Calculated properties

When InSbF$_{6}$ (space group C2/m, monoclinic) is calculated with r2SCAN meta-GGA, the computed band gap is 3.4 eV. When YHgPb$_{2}$ (space group P4/mmm, tetragonal) is calculated with r2SCAN meta-GGA, the interband ε2 (3 eV) is 11 and the interband ε2 (5 eV) is 5.8. When SrScBi (space group I4/mmm) is calculated with r2SCAN+rVV10, the plasma frequency is 2.15 eV, the rms Fermi velocity is 2.86 ×10⁵ m/s, the resistivity times mean free path is 34.3 ×10⁻¹⁶ Ω m², the lowest plasma frequency is 1.01 eV, the highest plasma frequency is 2.53 eV and the resistivity times mean free path along best axis is 25.6 ×10⁻¹⁶ Ω m². When C$_{15}$H$_{12}$N$_{2}$O (space group P-1, triclinic) is calculated with r2SCAN+rVV10, the electrons per atom (filled shells, N 2p) is 3.6 and the band centre from the valence band top (filled shells, N 2p) is -3.71 eV. When ordered Zr$_{1.5}$Ti$_{0.5}$Rh (space group P4/mmm, tetragonal) is calculated with r2SCAN meta-GGA, the mean Bader charge (Zr) is 1.07 e, the mean Bader charge (Ti) is 0.15 e and the mean Bader charge (Rh) is -1.68 e. We ran r2SCAN meta-GGA on Ba$_{4}$ZrOs$_{3}$O$_{12}$ (space group R-3m, rhombohedral) and found that its electron density of states mass is 11 m_e, its effective density of conduction states at 300 K is 9.6e+20 per cm³, its distance to the next conduction band of its spin is 0.00 eV, its hole mass is 4.3 m_e, its hole density of states mass is 6.8 m_e and its effective density of valence states at 300 K is 4.5e+20 per cm³. When AcFeHfO$_{5}$ (space group C2/c, monoclinic) is calculated with r2SCAN+U, the volume is 15 Å³ per atom. When wurtzite ZnTe (space group P6$_{3}$mc, hexagonal) is calculated with r2SCAN + SOC, the valence split off energy is 0.87 eV, the valence spin splitting is 0.00 meV, the conduction spin splitting is 0.00 meV and the conduction spin splitting coefficient α is 0.08 eV Å. When wurtzite-stannite Cu$_{2}$MgSiSe$_{4}$ is calculated with r2SCAN shifted to the HSE06 gap, the computed onset above band gap is 0.19 eV, the onset of direct absorption at 10 per μm is 3.28 eV, the direct absorption at 589 nm is 0.12 per μm and the efficiency of an ideal solar cell 0.5 μm thick by direct absorption is 16.2 %. When Tl$_{2}$Ni$_{2}$TeO$_{6}$ (space group C2/m, monoclinic) is calculated with r2SCAN+U, the mean Bader basin volume (Tl) is 25.4 Å³, the mean Bader basin volume (Ni) is 9.2 Å³, the mean Bader basin volume (Te) is 8.8 Å³ and the mean Bader basin volume (O) is 13.2 Å³. We ran r2SCAN+U on CaCu3Mn3RuO12 (space group R-3) and found that its magnetisation is 0.59 T and its spin polarisation at Fermi level is 25 %. We ran r2SCAN+rVV10 on KCd4As3 (space group R-3m) and found that its electrons per atom (filled shells, As 4p) is 4.6 and its band centre from the Fermi level (filled shells, As 4p) is -2.44 eV. When C9H11AlO2Se (space group P-1) is calculated with r2SCAN+rVV10, the field gradient Vzz (Al) is -7.34 ×10²¹ V/m², the field gradient's asymmetry (Al) is 0.53, the quadrupole coupling size (Al) is 26.0 MHz, the highest NQR line (Al) is 7.44 MHz, the field gradient Vzz (Se) is -49.9 ×10²¹ V/m² and the field gradient's asymmetry (Se) is 0.69. When Cs2CaVCl6 (space group Fm-3m) is calculated with r2SCAN+U+rVV10, the nearest neighbours (V–Cl) is 2.50 Å, the nearest neighbours (Ca–Cl) is 2.69 Å and the nearest neighbours (Cs–Cl) is 3.67 Å. We ran r2SCAN shifted to the HSE06 gap on Ba$_{5}$Sb$_{2}$O$_{10}$ (space group Cmc2$_{1}$, orthorhombic) and found that its refractive index at long wavelengths is 1.90, its electronic permittivity is 3.62, its refractive index at 589 nm is 1.94, its birefringence at long wavelengths is 0.053, its birefringence at 589 nm is 0.057 and its Abbe number is 38. When Mg$_{2}$AuBi (space group P4/mmm, tetragonal) is calculated with r2SCAN meta-GGA, the permittivity at 633 nm (ε1) is -21 and the permittivity at 633 nm (ε2) is 11. We ran r2SCAN meta-GGA on Hf6PdCu (space group I4/mmm) and found that its nearest neighbours (Hf–Cu) is 2.86 Å, its nearest neighbours (Hf–Pd) is 2.86 Å and its nearest neighbours (Hf–Hf) is 3.10 Å. When CaIn$_{15}$Sn$_{4}$ (space group P4/mmm, tetragonal) is calculated with r2SCAN meta-GGA, the states at the Fermi level per eV per atom of its element (Ca 3d) is 0.34, the states at the Fermi level per eV per atom of its element (In 5s) is 0.12, the states at the Fermi level per eV per atom of its element (In 5p) is 0.29, the states at the Fermi level per eV per atom of its element (Sn 5s) is 0.084 and the states at the Fermi level per eV per atom of its element (Sn 5p) is 0.43. When MgNi$_{12}$Ga$_{3}$ (space group P4/mmm, tetragonal) is calculated with r2SCAN meta-GGA, the electrons per atom (filled shells, Ni 3d) is 8.9, the band centre from the Fermi level (filled shells, Ni 3d) is -1.93 eV, the electrons per atom (filled shells, Ga 4s) is 1.3, the band centre from the Fermi level (filled shells, Ga 4s) is -7.43 eV, the electrons per atom (filled shells, Ga 4p) is 2.5 and the band centre from the Fermi level (filled shells, Ga 4p) is -4.34 eV. We ran r2SCAN meta-GGA on Li$_{8}$N$_{2}$Se (space group I4$_{1}$md, tetragonal) and found that its bulk modulus is 53 GPa. We ran r2SCAN+rVV10 on Zn3AsICl2 (space group Pm) and found that its mean electron effective mass is 0.25 electron masses. We ran r2SCAN meta-GGA on Na2UO2Se2 (space group C2/m) and found that its volume is 21 Å³ per atom. We ran r2SCAN shifted to the HSE06 gap on KY(SO$_{4}$)$_{2}$ (space group P-3, trigonal) and found that its refractive index at long wavelengths is 1.56, its electronic permittivity is 2.43, its refractive index at 589 nm is 1.57, its birefringence at long wavelengths is 0.023, its birefringence at 589 nm is 0.023 and its Abbe number is 72. When the 151Eu Mössbauer spectrum of EuMgRuH6 (space group F-43m) is calculated with r2SCAN meta-GGA, the isomer shift against EuF3 (Eu) is -9.2 mm/s and the quadrupole coupling (Eu) is 0.00 mm/s. When CdTe (space group P6$_{3}$/m, hexagonal) is calculated with r2SCAN+rVV10, the nearest neighbours (Cd–Te) is 2.78 Å. When ordered Mg$_{0.5}$Zn$_{0.5}$Te (space group I-42d, tetragonal) is calculated with r2SCAN+rVV10, the field gradient Vzz (Mg) is 0.21 ×10²¹ V/m², the field gradient's asymmetry (Mg) is 0.00, the quadrupole coupling size (Mg) is 1.03 MHz, the highest NQR line (Mg) is 0.309 MHz, the field gradient Vzz (Zn) is -0.24 ×10²¹ V/m² and the field gradient's asymmetry (Zn) is 0.00. We ran r2SCAN meta-GGA on SrRh$_{2}$SnSb (space group P4/nmm, tetragonal) and found that its interband ε2 (3 eV) is 7.4 and its interband ε2 (5 eV) is 6.9. We ran r2SCAN+rVV10 on Tl$_{5}$At$_{2}$Br$_{3}$ (space group C2/m, monoclinic) and found that its nearest neighbours (Tl–Br) is 3.18 Å and its nearest neighbours (Tl–At) is 3.56 Å. We ran r2SCAN meta-GGA on Ba$_{2}$Zn$_{4}$Al$_{3}$Sn (space group P-4m2, tetragonal) and found that its width of hyperbolic range is 0.00 eV and its mean interband ε2 from 800 to 2500 nm is 23. We ran r2SCAN+rVV10 on C9H9BrO3 (space group P21) and found that its mean Bader charge (C) is 0.28 e, its mean Bader charge (H) is 0.13 e, its mean Bader charge (O) is -1.22 e and its mean Bader charge (Br) is -0.08 e. When C8H8Cl2CoN2S2 (space group C2/c) is calculated with r2SCAN+rVV10, the electrons per atom (filled shells, N 2p) is 3.9, the band centre from the valence band top (filled shells, N 2p) is -6.83 eV, the electrons per atom (filled shells, H 1s) is 0.6, the band centre from the valence band top (filled shells, H 1s) is -7.22 eV, the electrons per atom (filled shells, Co 3d) is 7.4 and the band centre from the valence band top (filled shells, Co 3d) is -2.24 eV. We ran r2SCAN+rVV10 on C6H5F (space group P43212) and found that its mean Bader basin volume (C) is 11.0 Å³, its mean Bader basin volume (H) is 6.4 Å³ and its mean Bader basin volume (F) is 15.6 Å³.